Crystal  Method  Remark  Result
In0.5Ga0.5As/In0.75Al0.25P on In0.375Ga0.625As(001)  HSE06+SOC  -  CBO (In0.75Al0.25P − In0.5Ga0.5As) 0.596 eV; VBO (In0.5Ga0.5As − In0.75Al0.25P) 0.598 eV; calculated band gap of In0.5Ga0.5As 0.708 eV; calculated band gap of In0.75Al0.25P 1.90 eV
interface of In0.625Al0.375P with ZnSe on GaAs(110)  HSE06+SOC  this method failed a lab check: barrier for electrons  CBO (ZnSe − In0.625Al0.375P) -0.137 eV